DFT results

conversion of surface-bound cyclo[C(C)CHCHC(CC)CHCH] to cyclo[C(C)CCHC(CC)CHCH] by O adatoms, with OH* as co-product, on Ru(0001) by rev-vdW-DF2 (remark: this method missed its lab check; the barrier may be too low, as DFT didn't follow the whole path) -> activation barrier from reactants adsorbed at infinite separation 1.96 eV